First-principles data

Compound  Case  Theory  R(H-Si) in the transition-state geometry, new bond [angstrom]  R(Si-Cl) in the transition-state geometry, new bond [angstrom]  d(H–Si) at the TS (bond cleaved) [angstrom]  d(Si–Cl) at the TS (bond cleaved) [angstrom]  Lower limit of the transition-state imaginary frequency [cm-1]
Cl-covered Si(001)-2×1, strained by −3.0% in its plane  reaction SiH4(g) + Cl* → H* + SiH3Cl(g) (exchange with a surface group; the two bonds swap partners) at a surface Si atom, 2.22 nm² cell  r2SCAN+rVV10  1.62  2.39  1.74  2.38  319